Crystal	Space group	Theory	Theoretical band gap [eV]
Pt₅GeSi	P4/mmm, #123	HSE06	0.0